Simulation summary

At the LAK on r²SCAN geometries level, an O atom (bonded to 1 In and 2 Ga; 3.24 Å from the defect) at an O vacancy (charge 0; the missing O was bonded to 1 In, 1 Ga and 2 Zn; nearest metals Zn at 1.4 Å, Zn at 1.7 Å, In at 2.3 Å, Ga at 2.7 Å and Ga at 3.1 Å) in InGaZnO4 quenched into the amorphous state at 3 K ps⁻¹ (remark: such values missed their lab check; a learned potential made the glass; includes a lasting rearrangement of the glass) shows a ¹⁷O quadrupolar coupling constant C_Q of 3.32 MHz.